{"compound": "Co₆Mn₂TiAs₆", "space_group": "No. 148", "method": "GGA-PBEsol", "volume [A^3/atom]": 13.9}
{"compound": "AgCu2AsS4", "space_group": "Pmn21", "method": "PET-OMat-S (machine-learned potential)", "volume [A^3/atom]": 20.0}